formula	space group	case	functional	remark	result
CaPd3S4	Pm-3n	neutral Ca vacancy, 32-atom cell	DFT-HSE06	doubtful	net spin moment of the cell 0.250 μB; largest spin moment on one atom 0.010 μB
CaAl₂S₂Se₂	Cccm, No. 66	neutral aluminum vacancy, periodic cell with 56 atoms	DFT-PBEsol	-	net spin moment of the cell 1 μB; largest spin moment on one atom 0.415 μB
Y₂InAlN₄	Pm, No. 6	neutral aluminum vacancy, periodic cell with 32 atoms	DFT-PBEsol	-	net spin moment of the cell 3 μB; largest spin moment on one atom 0.504 μB
B6As5Sb	Pm	neutral As vacancy (site 1 of 5), 48-atom cell	DFT (LDA)	-	net spin moment of the cell 0.999 μB; largest spin moment on one atom 0.436 μB
Ba3Rh2BiO9	P-3m1	neutral O vacancy (next to 1 Rh), 30-atom cell	TM	-	net spin moment of the cell 4 μB; largest spin moment on one atom 0.761 μB
Cr₂TiHf₂N₅	R-3m, No. 166	neutral hafnium-on-titanium antisite, periodic cell with 40 atoms	DFT-HSE06	-	net spin moment of the cell 22.45 μB; largest spin moment on one atom 2.555 μB
BaSr2ZnF8	P2/m	neutral Sr vacancy, 36-atom cell	AM05	-	net spin moment of the cell 2 μB; largest spin moment on one atom 0.160 μB
Sc₂FePt	Fm-3m, No. 225	nickel at the iron position, 1 of 8 replaced	BLYP	doubtful	net spin moment of the cell 2.298 μB; largest spin moment on one atom 0.687 μB
tetragonal rutile tin(IV) oxide	-	molybdenum at the tin position, 1 of 8 replaced	mBEEF	-	net spin moment of the cell 1.994 μB; largest spin moment on one atom 1.701 μB
LiMgCl2Br	P21/m	neutral Li vacancy, 30-atom cell	DD-r2SCANH	-	net spin moment of the cell 1 μB
GeBi₂Te₄	R-3m, No. 166	gadolinium at the bismuth position, 1 of 8 replaced	r2SCAN+rVV10	-	net spin moment of the cell 7 μB; largest spin moment on one atom 6.795 μB
MnSe (manganese monoselenide)	Pmm2, No. 25	gallium at the manganese position (7-fold site), 1 of 12 replaced	r2SCAN+rVV10	-	net spin moment of the cell 4.019 μB; largest spin moment on one atom 4.403 μB
Sc₂InAlN₄	P4/mmm, No. 123	neutral scandium vacancy, periodic cell with 32 atoms	r2SCAN+rVV10	doubtful: the moment doesn't fit the electron count, so bands are partly filled on this k-mesh	net spin moment of the cell 1.72 μB; largest spin moment on one atom 0.566 μB
sillimanite (Al₂SiO₅)	-	arsenic at the silicon position, 1 of 4 replaced	WC	-	net spin moment of the cell 1 μB; largest spin moment on one atom 0.308 μB
alpha-germanium(II) telluride	-	iron at the germanium position, 12.5% Fe substitution	MS-B86bl	-	net spin moment of the cell 3.906 μB; largest spin moment on one atom 3.186 μB
Sr2SiS4	Ama2	neutral Li interstitial, 28-atom cell	DFT-r2SCAN	-	net spin moment of the cell 1 μB; largest spin moment on one atom 0.085 μB